First-principles data

amorphous InGaZnO4 quenched at 270 K/ps, O atom (neighbours Ga at 1.89 Å (which has 3 O), In at 2.06 Å (4 O), In at 2.21 Å (6 O); 2.41 Å from the defect) at an O vacancy holding one H (charge 0; as H on metal; the missing O was bonded to 2 In and 1 Ga; nearest metals Ga at 1.9 Å, In at 2.3 Å, Zn at 2.7 Å, In at 2.7 Å and In at 3.6 Å) by LAK on r2SCAN geometries (remark: a learned potential made the glass; it may ionize in a larger cell; this form is never the stable one in HSE06) → s-orbital spin population in the atom's PAW sphere 0.008 electrons, p contribution to the atom's net spin in its projector augmented-wave (PAW) sphere 0.061 electrons
In-Ga-Zn oxide (amorphous, 2:3:1 metal atomic ratio), In atom (neighbours O at 2.12, 2.15, 2.17, 2.21 and 2.38 Å; H at 2.08 Å; nearest metal Ga at 2.92 Å; 2.08 Å from the defect) at an O vacancy with one H 3.3 Å away (charge 0; as H on metal; the missing O was bonded to 2 In, 1 Ga and 1 Zn; the metals nearest to the vacant site are In at 1.9 Å, In at 2.0 Å, In at 2.6 Å, In at 2.8 Å and Ga at 3.4 Å) by HSE06 on r2SCAN geometries (remark: a learned potential made the glass; this form is never the stable one in HSE06) → s-orbital spin population in the atom's PAW sphere 0.001 electrons, p contribution to the atom's net spin in its projector augmented-wave (PAW) sphere 0.000 electrons, n_d↑ − n_d↓ in the atom's PAW sphere 0.000 electrons
amorphous-phase Ga2O3, H atom (neighbours Ga at 1.58 Å (which has 2 O); nearest O at 2.26 and 2.66 Å) at an O vacancy with one H 2.1 Å away (charge 0; as H on metal; the missing O was bonded to 2 Ga; the metals nearest to the vacant site are Ga at 1.2 Å, Ga at 2.2 Å, Ga at 3.2 Å, Ga at 3.5 Å and Ga at 3.5 Å) by HSE06 on r2SCAN geometries (remark: a learned potential made the glass; this form is never the stable one in HSE06) → s-orbital spin population in the atom's PAW sphere 0.073 electrons
amorphous Ga-Zn oxide (Ga:Zn = 5:1), H atom (neighbours Ga at 1.62 Å (which has 3 O), Zn at 1.79 Å (3 O); nearest O at 2.58 and 2.61 Å) at an O vacancy with one H 2.2 Å away (charge 0; as H on metal; the missing O was bonded to 2 Ga and 1 Zn; the metals nearest to the vacant site are Ga at 1.8 Å, Ga at 2.0 Å, Zn at 2.4 Å, Ga at 3.1 Å and Ga at 3.1 Å) by r2SCAN (remark: a learned potential made the glass; this form is never the stable one in HSE06) → s-orbital spin population in the atom's PAW sphere 0.002 electrons